Calculated properties

Compound & Space group & System & Method & Remark & Result \\
\hline
Zn$_{2}$CrO$_{4}$ & C2/c & cell parameters taken from Zn$_{2}$WO$_{4}$ & DFT-HSE06 & - & magnetic moment 0.29 μB/atom \\
CdSnSb$_{2}$ & Pmn2$_{1}$ & - & DFT-PBEsol & - & cell volume per atom 34.5 A^3/atom \\
CaZnSb$_{2}$ & I4/mmm & - & DFT-PBEsol & - & cell volume per atom 24.6 A^3/atom \\
MoV$_{2}$C & Cmcm & - & DFT-PBEsol & - & reflectivity R(λ = 589 nm) 54.48 %; index of refraction n for 589 nm light 3.693; optical constant k at λ = 589 nm 3.229; index of refraction n for 193 nm light 1.631; optical constant k at λ = 193 nm 2.449 \\
Sb$_{2}$SO$_{5}$ & Cm & pressurized to 5 GPa & DFT-HSE06 & - & calculated band-gap energy 3.14 eV \\
Pb$_{2}$H$_{6}$Zn & P2$_{1}$/c & - & r2SCAN-L & doubtful: it includes the strain energy of another functional's geometry & formation energy 0.29 eV/atom \\
BaMgS$_{2}$ & Pmmn & - & HSEsol & - & calculated band-gap energy 3.13 eV \\
FeTi2Si2 & P4/mbm & +1.5% biaxial strain in the (100) plane & PBEsol+DMFT & - & maximum long-time d-shell magnetic moment in the paramagnetic phase 0.679 μ_B; largest equal-time local magnetic moment of any d shell 1.808 μ_B; effective mass enhancement 1.784 \\
PtAuIn$_{3}$ & P2/m & - & MACE-MPA-0 (machine-learned potential) & - & bulk elastic modulus 74 GPa \\
Fe5CoRh2 & I4/mmm & -2.25% biaxial strain in the (001) plane, other dimensions held & DFT-HSE06 & - & mean density of states in a window of roughly ±0.2 eV centred on E$_{F}$ 0.143 states/eV per atom; degree of spin polarisation around E$_{F}$ 13.74 %; highest spin moment of any atom 3.376 μ_B; elastic strain energy 17.80 meV/atom; mean in-plane stress σ$_{∥}$ (positive = tensile) -10.41 GPa \\
In$_{4}$P$_{2}$AsSb & P3m1 & - & PET-OMat-S (machine-learned potential) & - & c$_{44}$ 14.96 GPa; ν$_{VRH}$ 0.319; Vickers hardness H$_{V}$ from an empirical formula 2.915 GPa; isotropic aggregate V$_{P}$ 3.805 km/s; aggregate shear-wave velocity V$_{S}$ 1.960 km/s; Debye temperature (elastic) 211.1 K \\
Ba2BiVN4 & P4mm & at 16 GPa & DFT-r2SCAN & - & a-axis length 3.944 Å; lattice parameter c 8.099 Å; density 7.783 g cm⁻³; average distance from each atom to its closest neighbor 2.126 Å; shortest bond length from Bi to its first coordination sphere 2.204 Å; distance from Bi to its farthest first-shell neighbor 2.297 Å \\